Computed values

V3O2F4 in Pmn21
functional: PBE
volumetric mass density: 4.137 g/cm3
average distance from each atom to its closest neighbor: 1.974 angstrom
unit-cell parameter a: 9.479 angstrom
lattice parameter b: 4.689 angstrom
unit-cell parameter c: 4.711 angstrom
mean distance d_avg of the 6 nearest atoms from the V site: 2.045 angstrom